Computed values

La4GeAsS2 (No. 10) was studied in r2SCAN+rVV10, where its germanium electric field gradient (Vzz) equals 0.89 ×10²¹ V/m², its asymmetry parameter of the electric field gradient at Ge equals 0.11, its absolute value of eQV_zz/h at the germanium nucleus equals 4.22 MHz, its max. NQR freq. (Ge) equals 0.702 MHz, its arsenic electric field gradient (Vzz) equals 1.78 ×10²¹ V/m² and its asymmetry parameter of the electric field gradient at As equals 0.49.

Al3Ir2NiTi3 (No. 189) was studied in DFT (r2SCAN), where its mean Bader charge on titanium atoms equals 1.46 e, its mean Bader charge on nickel atoms equals -3.12 e, its mean Bader charge on iridium atoms equals -2.97 e and its mean Bader charge on aluminum atoms equals 1.57 e.

RuCdLi2F8 (No. 65) was studied in DFT (r2SCAN), where its formation energy from the elements equals -2.50 eV per atom.

Within r2SCAN+rVV10, CsAsSe2 (P21/c) is found to have a centroid of the occupied Se 4p PDOS (E_VBM = 0) of -1.82 eV.